Compound, Symmetry, Case, Functional, Remark, Result, experimental value
sulvanite-type copper niobium sulfide, -, -, "the study of doping limits (r2SCAN, against HSE06's band edges)", -, p-type doping limit above the valence-band top -0.15 eV; n-type doping limit below the conduction-band bottom 0.64 eV, -
Pt5Cu, "C2/m, #12", -, r2SCAN, -, shear modulus 71 GPa; Young's modulus 195 GPa, -
berlinite (aluminum phosphate), -, -, HSE06, -, computed band gap 7.81 eV, AlPO4 (phase not stated): optical gap = 8.1 eV
YSc15In16S48, "P1, #1", -, HSE06+D3, -, volume 22.5 Å³ per atom, -
Rh5GeSi2, "Pbam, #55", -, r2SCAN, -, bulk modulus 198 GPa, -
(01-18)-oriented Mg2TeSe surface, "R3m, #160", -, r2SCAN, -, surface energy 0.42 J/m², -
Ta2NbPd3, Pmma, (011) surface, r2SCAN, -, surface energy 2.33 J/m², -
(104)-oriented Ba2Nd2Cu2Ti2O11 surface, "P4/mmm, #123", -, r2SCAN, 4f levels left out, ionization energy 5.27 eV, -